First-principles data

According to transition-state theory on r²SCAN+rVV10, the reaction [C4H10N]H* + HfCp(NMe2)3 → [C4H10N]Hf(C5H5)(NMe2)2* + HNMe2 (HfCp(NMe2)3 = (cyclopentadienyl)tris(dimethylamido)hafnium) at a full inhibitor layer of butylamine (bound by BuNH2 → C4H11N*; 1.7 per nm²) on amorphous Si3N4 with 4.3 NH2 and 4.3 NH per nm² (1.16 nm² cell, gas at 10 Pa) (remark: not checked against measurements; a product has no bond to the surface, and might desorb; an unconfirmed saddle; its edge-sharing tetrahedra may be unusually reactive; one patch of a glass that a learned potential made; other bonds change too; the slab has a lower form; with estimated vibrations) has a log10 of the net rate per site in s⁻¹ at 150 °C, ignoring competing reactions of -2.6, a log10 of the net rate per site in s⁻¹ at 250 °C, ignoring competing reactions of -2.8 and a log10 of the net rate per site in s⁻¹ at 350 °C, ignoring competing reactions of -2.9.
According to transition-state theory on optB88-vdW//r²SCAN+rVV10, the reaction [C2H2O2]H* + RuO4 → [C2H2O2]ORuO2(OH)* at a full inhibitor layer of acetic acid (bound by AcOH → C2H3O2* + ½ H2; 7.6 per nm²) on clean Ru(0001) surface (1.57 nm² surface unit cell, gas-phase pressure of 10 Pa) (remark: not checked against measurements; each molecule is taken to wait as the bound ion; from a constrained structure, not a true saddle; the adsorbed precursor is ionized, so this holds only at about one per cell; the product can fall back, so it assumes a further step that takes 1 s; with estimated vibrations) has a log10 of the net rate per site in s⁻¹ at 150 °C, ignoring competing reactions of -4.8, a log10 of the net rate per site in s⁻¹ at 250 °C, ignoring competing reactions of -4.1 and a log10 of the net rate per site in s⁻¹ at 350 °C, ignoring competing reactions of -5.5.
At the transition-state theory on rev-vdW-DF2//r²SCAN+rVV10 level, the reaction [S]* + Ru(tmm)(CO)3 → [S]Ru(tmm)(CO)2* + CO (Ru(tmm)(CO)3 = tricarbonyl(trimethylenemethane)ruthenium) at a full inhibitor layer of butanethiol (bound by BuSH → C4H9* + S* + ½ H2; 2.7 per nm²), less one molecule per cell, on clean W(110) surface (1.48 nm² surface unit cell, gas-phase pressure of 10 Pa) (remark: not checked against measurements; a lower path may exist; an upper limit; assumes that the by-product leaves freely; from a constrained structure, not a true saddle; other bonds change too; the final products' energy is unknown; the top may be a constrained point on the way into the layer; with estimated vibrations) shows a log10 of the net rate per site in s⁻¹ at 150 °C, ignoring competing reactions of -24.4, a log10 of the net rate per site in s⁻¹ at 250 °C, ignoring competing reactions of -17.1 and a log10 of the net rate per site in s⁻¹ at 350 °C, ignoring competing reactions of -12.2.
At the transition-state theory on HSE06-D3(BJ)//r²SCAN+rVV10 level, the reaction MoCl5 → MoCl4* + Cl* at a full inhibitor layer of butylsilane (bound by SiH3(nBu) + H* → SiC4H11* + H2; 2.7 per nm²), less one molecule per cell, on amorphous Al2O3 with 7.2 OH per nm² (1.11 nm² cell, gas at 10 Pa) (remark: not checked against measurements; from a constrained structure, not a true saddle; in the adsorbed product the ligand only bridges to the surface; one patch of a glass that a learned potential made; the constraint may raise the top; the product can fall back, so it assumes a further step that takes 1 s; the slab has a lower form; with estimated vibrations) shows a log10 of the net rate per site in s⁻¹ at 250 °C, ignoring competing reactions of -3.0, a log10 of the net rate per site in s⁻¹ at 400 °C, ignoring competing reactions of -5.4 and a log10 of the net rate per site in s⁻¹ at 550 °C, ignoring competing reactions of -6.9.
According to transition-state theory on optB88-vdW//r²SCAN+rVV10, the reaction Hf(NMe2)4 → C8H23HfN4* + H* (by C-H scission, with the H going to the surface's O; Hf(NMe2)4 = tetrakis(dimethylamido)hafnium) on Mo(110), with half a layer of O in threefold hollows (2×1) (1.12 nm² cell, gas at 10 Pa) (remark: r2SCAN+rVV10 missed its lab check on sticking probabilities; crowded by its periodic images; other bonds change too; the adsorbed molecule has a nearly broken bond; the product can fall back, so it assumes a further step that takes 1 s; with estimated vibrations) has a log10 of the net rate per site in s⁻¹ at 150 °C, ignoring competing reactions of -11.3, a log10 of the net rate per site in s⁻¹ at 250 °C, ignoring competing reactions of -9.2, a log10 of the net rate per site in s⁻¹ at 350 °C, ignoring competing reactions of -7.8 and a log10 of the net rate per site in s⁻¹ at 450 °C, ignoring competing reactions of -7.0.
At the transition-state theory on HSE06-D3(BJ)//r²SCAN+rVV10 level, the reaction Hf(NMe2)4 → HfC8H24N4(H)* (in which the surface's O-H bond parts, with what it took from the surface in brackets; Hf(NMe2)4 = tetrakis(dimethylamido)hafnium) at a full inhibitor layer of trichloro(propyl)silane (bound by Si(nPr)Cl3 + H* → SiC3H7Cl2* + HCl; 2.5 per nm²), less one molecule per cell, on amorphous HfO2 film surface with an areal OH density of 6.7/nm² (1.19 nm² surface unit cell, gas-phase pressure of 10 Pa) (remark: not checked against measurements; a product has no bond to the surface, and might desorb; one patch of a glass that a learned potential made; the product can fall back, so it assumes a further step that takes 1 s; with estimated vibrations) shows a log10 of the net rate per site in s⁻¹ at 150 °C, ignoring competing reactions of -10.1, a log10 of the net rate per site in s⁻¹ at 250 °C, ignoring competing reactions of -12.1 and a log10 of the net rate per site in s⁻¹ at 350 °C, ignoring competing reactions of -13.5.
According to transition-state theory on r²SCAN+rVV10, the reaction O-H* + Ti(NMe2)4 → O-Ti(NMe2)3* + HNMe2 (Ti(NMe2)4 = tetrakis(dimethylamido)titanium) at a full inhibitor layer of bis(dimethylamino)dimethylsilane (bound by SiMe2(NMe2)2 + H* → SiC4H12N* + C2H7N; 2.1 per nm²) on amorphous SiO2 film surface with an areal OH density of 4.1/nm² (1.45 nm² surface unit cell, gas-phase pressure of 10 Pa) (remark: not checked against measurements; an unconfirmed saddle; one patch of a glass that a learned potential made; the slab has a lower form; with estimated vibrations) has a log10 of the net rate per site in s⁻¹ at 150 °C, ignoring competing reactions of -1.8, a log10 of the net rate per site in s⁻¹ at 250 °C, ignoring competing reactions of -2.1 and a log10 of the net rate per site in s⁻¹ at 350 °C, ignoring competing reactions of -2.4.
At the transition-state theory on r²SCAN+rVV10 level, the reaction Ru(dmbd)(CO)3 → Ru(CO)3* + dmbd* (Ru(dmbd)(CO)3 = tricarbonyl(2,3-dimethylbutadiene)ruthenium) at a full inhibitor layer of pyridine (bound by pyridine → C5H4N* + ½ H2; 4.5 per nm²) on TiN (100), bare (1.78 nm² surface unit cell, gas-phase pressure of 10 Pa) (remark: not checked against measurements; from a constrained structure, not a true saddle; its electronic state is in doubt; the final products' energy is unknown; with estimated vibrations) shows a log10 of the net rate per site in s⁻¹ at 150 °C, ignoring competing reactions of -67.8, a log10 of the net rate per site in s⁻¹ at 250 °C, ignoring competing reactions of -55.5 and a log10 of the net rate per site in s⁻¹ at 350 °C, ignoring competing reactions of -47.1.